| compound | system | functional | remark | Fermi-contact term A_iso for O-17, atom of highest spin density, q = -1 [MHz] |
|---|---|---|---|---|
| extra O atom at an interstitial site near the amorphous SiO2/amorphous InGaZnO4 interface | on the a-InGaZnO4 side, 1.1 Å from interface 2, bonds: 3 In at charge +2, 1 Ga and 2 Zn at charge -2 | HSE | one site in one model; this method missed its lab check | -83.7 |